DFT results

At the DFT-r2SCAN level, a (1 1 0)-oriented surface of PdGa2 intermetallic (Fm-3m) shows a surface energy of 1.06 J m-2. According to HSE06, on the structure from r²SCAN0, of the electrons alone, at long wavelengths, NaHoF4 (sodium holmium fluoride) (P4/nbm) has a n (HSE06) of 1.452 and a Δn (HSE06) of 0.055. Measurements on NaHoF4 (hexagonal, P-6) find a refractive index of 1.486 (in the basal plane). At the derived from Berry phases for the Born charges (r²SCAN) level, Sc6IrO12 (scandium iridium oxide) (R-3) shows a maximum principal value of the scandium Born effective charge tensor of 4.78 e. At the HSE06, on the structure from r²SCAN+U level, Pb2TiVO6 (lead titanium vanadium oxide) (P4mm) shows an ε∞ (HSE06) of 5.37.